{"compound": "GaAl6Sb7", "space_group": "#173", "method": "MPB, on r²SCAN with the gap of HSE06", "least pitch of two waveguides at 1310 nm [nm]": 923}